Calculated properties

HfTeHBr (Cm) by rVV10 -> highest phonon frequency at q = 0 for the cell used in the calculation 1050 1/cm
ordered Ga0.8Al0.2As0.6Sb0.4 (R3m), +2.4% biaxial strain in the (10-10) plane by r2SCAN meta-GGA -> cell length c 51.91 Å, theoretical density 4.938 g/cm3, average distance from each atom to its closest neighbor 2.531 Å, minimum distance from Sb to its nearest neighbors 2.600 Å, largest Sb–ligand distance in the first coordination shell 2.709 Å, strain along the (10-10) plane normal -1.332 %
β-CoAl, +3% biaxial strain in the (111) plane by DFT-LDA -> frequency of the lowest Γ-point optical mode (negative values denote imaginary frequencies) 300.3 1/cm
BeZnGe2P2As2 (P1) by DFT (PBEsol) -> calculated Eg 0.80 eV
PtNO2F6 (Cmmm) by rVV10 -> calculated Eg 0.00 eV
Hf2TiSiC4 (P3m1), at 8 GPa by HSE06 hybrid DFT -> calculated lowest direct band-gap energy E_dir 1.773 eV
Sc3VO4Br4 (Fmm2) by rVV10 -> bulk elastic modulus 41 GPa
Ca3SbCl3 (Pm-3m) by WC -> mh* (harmonic average over directions) 0.342 m_e
In5AlAs6 (P3m1), -2.25% uniaxial strain along [1-100] by r2SCAN meta-GGA -> cell volume per atom 27.2 Å³ per atom
MgZn4SeTe4 (Imm2) by TPSS (remark: doubtful: it includes the strain energy of another functional's geometry) -> formation energy -0.54 eV per atom
ordered Sc0.5In0.25Al0.25N (Pm) by SOGGA -> frequency of the lowest Γ-point optical mode (negative values denote imaginary frequencies) 110.8 1/cm
Pt2Al3 (R-3m) by MACE-MPA-0 (machine-learned potential) -> cell volume per atom 15.5 Å³ per atom